First-principles data

| Formula | Space group | Case | Method | Remark | Result |
|---|---|---|---|---|---|
| platinum silicide | Pnma | freestanding 1.45 nm (010) film, 8 atomic layers | PBEsol on rescaled r²SCAN geometries | not checked against measurements | energy per atom relative to the bulk crystal at 0 K 0.219 eV per atom; excess energy per unit nominal surface area at 0 K 1.69 J m⁻² |
| Ti | P63/mmc | free-standing 1.78 nm thick (10-10) film, 14 atomic layers, both faces Ti-terminated and cut 0.85 Å above the next layer | PBEsol on rescaled r²SCAN geometries | not checked against measurements | energy per atom relative to the bulk crystal at 0 K 0.263 eV per atom; excess energy per unit nominal surface area at 0 K 2.22 J m⁻² |
| palladium monosilicide | Pnma | unsupported Ø 0.64 nm nanowire with [100] axial orientation, made, 12 atoms per repeat, as Pd6Si6 | RPBE on rescaled r²SCAN geometries | not checked against measurements | energy per atom relative to the bulk crystal at 0 K 0.628 eV per atom; excess energy per unit nominal surface area at 0 K 1.06 J m⁻² |
| rhenium | P6₃/mmc | freestanding 0.67 nm (0001) film, 3 atomic layers | RPBE on rescaled r²SCAN geometries | not checked against measurements | energy per atom relative to the bulk crystal at 0 K 0.744 eV per atom; excess energy per unit nominal surface area at 0 K 2.67 J m⁻² |
| tantalum phosphide | I4₁md | unsupported Ø 2.05 nm nanowire with [100] axial orientation, made, 70 atoms per repeat, as Ta35P35 | RPBE on rescaled r²SCAN geometries | not checked against measurements; partly reconstructed from the ideal cut | energy per atom relative to the bulk crystal at 0 K 0.435 eV per atom; excess energy per unit nominal surface area at 0 K 2.24 J m⁻² |
| Cu3Al | Pmmn | free-standing 1.16 nm thick (010) film, with the a axis shorter than b, 9 atomic layers, both faces Al/Cu-terminated | RPBE on rescaled r²SCAN geometries | not checked against measurements | formation energy per atom relative to the bulk compound at 0 K (chemical potential of excess atoms taken from aluminum metal) 0.151 eV per atom; excess energy normalised by nominal surface area (T = 0 K, extra atoms referred to aluminum metal) 1.11 J m⁻² |
| Al2Sc | Fd-3m | free-standing 0.69 nm thick (100) film, 7 atomic layers, both faces Al-terminated | RPBE on rescaled r²SCAN geometries | not checked against measurements; the relaxation wasn't fully converged | formation energy per atom relative to the bulk compound at 0 K (chemical potential of excess atoms taken from aluminum metal) 0.401 eV per atom; excess energy normalised by nominal surface area (T = 0 K, extra atoms referred to aluminum metal) 1.21 J m⁻² |
| TaC | Fm-3m | free-standing 0.76 nm diameter [100] nanowire, 18 atoms per repeat, as Ta9C9 | DFT (r2SCAN) | not checked against measurements | energy per atom relative to the bulk crystal at 0 K 0.812 eV per atom; excess energy per unit nominal surface area at 0 K 2.21 J m⁻² |
| Al-Hf compound Al₃Hf | I4/mmm | freestanding 1.88 nm (112) film, D022 structure, 8 atomic layers | DFT (r2SCAN) | not checked against measurements | energy per atom relative to the bulk crystal at 0 K 0.185 eV per atom; excess energy per unit nominal surface area at 0 K 1.64 J m⁻² |